Simulation summary

conversion of [Sn(H₂O)₅]²⁺ to [SnCl(H₂O)₃]⁺ in water by uptake of one Cl⁻ ion and loss of 2 H₂O
functional: PBE0-D3(BJ)/SMD//B3LYP-D4 with no outer waters
remark: the same calculation in ωB97M-V/SMD missed its lab check; the method's mean absolute error on like measurements is 8.8 log units
base-10 logarithm of the binding constant K at 25 °C: 14.1

gas-phase ion-pair formation e⁻ + ZnPh2 → ZnPh⁺ + Ph⁻ + e⁻
functional: ωB97M-V//ωB97X-D3(BJ)
remark: not checked against measurements
0 K thermochemical threshold energy: 9.56 eV

amorphous InGaZnO4, O atom (bonded to 2 In and 2 Zn; 2.61 Å from the defect) at an O vacancy holding one H (charge +1; as H on metal; the missing O was bonded to 1 In and 2 Ga; nearest metals Ga at 1.9 Å, Ga at 2.1 Å, In at 2.3 Å, Zn at 2.8 Å and Zn at 3.1 Å)
functional: DFT (r2SCAN)
remark: such values missed their lab check; a learned potential made the glass; includes a lasting rearrangement of the glass
¹⁷O quadrupolar coupling constant C_Q: -1.97 MHz
asymmetry parameter of the nuclear quadrupole interaction: 0.82

cubic BP, Ti_{B} defect, charge state +1, off-center Ti, free-carrier scattering neglected
functional: r2SCAN + T-matrix and Boltzmann transport
remark: this method missed its lab check on dopants that give free carriers
defect concentration for a 10% reduction in lattice thermal conductivity at 300 K: 1.4e+18 cm⁻³
defect concentration for a 50% reduction in lattice thermal conductivity at 300 K: 2.9e+19 cm⁻³